crystal, case, theory, remark, quadrupole coupling C_Q of ¹¹⁵In [MHz]
low-density non-crystalline InGaZnO4 (mass density 5.53 g/cm³), "In atom (bonded to 5 O; 3.29 Å from the defect) at an O vacancy holding two H (charge 0; as two H on metals; the missing O was bonded to 1 In, 1 Ga and 1 Zn; nearest metals Zn at 2.6 Å, In at 2.6 Å, Ga at 2.7 Å, Zn at 2.9 Å and Zn at 3.2 Å)", LAK on r2SCAN geometries, "such values missed their lab check, which had only other elements; a learned potential made the glass", 248